{"compound": "H-covered Si(001)-2×1", "system": "band of the Si-H stretch of SiH bonded to three Si (2 modes per cell) at the reacting site before the step BH3(g) + H* → BH2* + H2(g) (at a surface Si atom), 2.4 nm² cell", "method": "PBEsol", "remark": "not checked against measurements; rough, from few k-points", "IIR per cell (in-plane, x + y) [km/mol]": 37}
{"compound": "amorphous SiO₂ surface model (OH coverage = 4.1 nm⁻²)", "system": "band of the C-C stretch of CH bonded to two C (mixed with the bend of CH bonded to two C; skeletal bend at Si bonded to C and three O; the 3rd highest in wavenumber of 4 such; one mode per cell) at the reacting site after the step O-H* + SiPh(OMe)3 → O-SiPh(OMe)2* + MeOH, 1.5 nm² supercell", "method": "r2SCAN+rVV10", "remark": "not checked against measurements; one small patch, and a learned potential made the glass; the product may have lower forms", "integrated IR absorption intensity per cell, polarised along the surface normal [km/mol]": 0.0}